Simulation summary

crystal & symmetry & functional & result \\
\hline
triclinic Ag$_{8}$CuF$_{6}$ & P-1, #2 & DFT (r2SCAN) & volume 14.4 Å3/atom \\
monoclinic C$_{6}$H$_{7}$N$_{3}$O & C2/c, #15 & DFT (r2SCAN) & E$_{g}$ (r2SCAN, no SOC) 3.08 eV \\
orthorhombic YPtAl$_{4}$ & Cmcm, #63 & DFT (r2SCAN) & resistivity × MFP, worst axis 37.5 ×10⁻¹⁶ Ω m² \\
CaCu2SiSe4 & I-42m & DFT (r2SCAN) & unsigned quadrupole coupling constant (QCC) of Cu 11.8 MHz; highest Cu NQR frequency 5.90 MHz; electric field gradient (EFG) V$_{zz}$ at silicon nuclei 0.144 ×10²¹ V/m²; asymmetry parameter of the electric field gradient at Si 0.00; electric field gradient (EFG) V$_{zz}$ at selenium nuclei 23.7 ×10²¹ V/m²; asymmetry parameter of the electric field gradient at Se 0.63 \\
rhombohedral ScCoRh$_{2}$Ga$_{4}$ & R-3m, #166 & DFT (r2SCAN) & log-log slope of magnetic moment versus volume 2.38; bulk modulus of elasticity 115 GPa \\
Sr5(PO4)3F & P63/m & DFT (r2SCAN) & bulk/shear modulus ratio 1.95; v$_{l}$ 5.84 km/s; shear wave velocity 3.22 km/s; average elastic wave velocity v$_{m}$ 3.59 km/s; Debye temp. 441 K; minimal lattice thermal conductivity (k$_{min}$) 1.2 W/(m·K) \\
tetragonal V$_{2}$MoRu$_{3}$ & P4/mmm, #123 & DFT (r2SCAN) & interband imaginary permittivity ε″ at 3 eV 35; interband imaginary permittivity ε″ at 5 eV 12 \\
orthorhombic La$_{12}$InSi$_{5}$ & Immm, #71 & DFT (r2SCAN) & magnetic moment 0.08 μ_B/atom \\